When Fe3(BO3)F3 in P6_3/m (at T = 300 K) is calculated with r²SCAN+U, the κph ∥ a is 3.7 W/m·K, the lattice thermal conductivity along the b axis is 3.7 W/m·K and the phonon thermal conductivity parallel to c is 7.0 W/m·K.

We ran HSE06 + SOC on Ba3Sb2P in P-62m and found that its S (undoped, τ ∝ 1/DOS, 300 K) is -633 uV/K, its S (undoped, τ ∝ 1/DOS, 600 K) is -333 uV/K and its S (undoped, τ ∝ 1/DOS, 900 K) is -260 uV/K.